Q: What does r2SCAN give for a neutral Ti vacancy in rutile (TiO2) (24-atom supercell) (remark: doubtful)?
A: The largest spin moment on one atom is 0.891 μB.

Task: estimate the PET-OMat-S (machine-learned potential) result for the (11-20) surface of ordered In0.5Al0.5N (No. 156) (9.9 Å thick layer).
Answer: surface energy 1.30 J/m²

Q: What does PET-OMAD-S (machine-learned potential) give for Hf3Zr5C2N6 (No. 6)?
A: The formation energy is -1.74 eV per atom.

Task: estimate the HSEsol result for a Te-on-Se substitution in a sheet of ordered InSe0.5S0.5 (on 1 of 9 sublattice sites) (remark: doubtful).
Answer: ionization energy 6.45 eV

Task: estimate the MACE-MPA-0 (machine-learned potential) result for Mg3ZnS4 (P-43m).
Answer: energy of mixing from ZnS and MgS in the F-43m structure 7.640 meV/atom

Q: What does PBE give for the (110) surface of ScAg2 (No. 139) (12.6 Å thick layer)?
A: The surface energy is 1.07 J/m².

Task: estimate the PBEsol result for Cd2Hg8S8TeSe (No. 6).
Answer: volume 26.5 Å³ per atom

Q: What does r2SCAN give for the (001) surface of AgFeAs (No. 129) (18.0 Å thick layer) (remark: doubtful: it includes the strain energy of another functional's geometry)?
A: The surface energy is 0.83 J/m².

Q: What does PBEsol give for Na4Cu2Ti2S7Cl (No. 25) (middle pair)?
A: The density of states within about 0.4 eV of the Fermi level is 0.452 states/eV per atom.

When Te (P3221) is measured, the band gap is 0.33 eV (0 K).
Q: What does LAK give for Te-I?
A: The calculated widest gap near the Fermi level is 0.285 eV and the calculated gap between filled and empty levels is 0.285 eV.

Q: What does r2SCAN give for a (110)-oriented slab of ZrSnS4 (slab thickness ca. 8 Å, Miller indices {100} in the underlying cubic lattice, Se substitution at the outermost S positions)?
A: The ionization energy is 6.27 eV.

Task: estimate the PBE+D3 result for the (100) surface of Ga4AlPAs4 (No. 119) (4.0 Å thick layer).
Answer: electron affinity 3.56 eV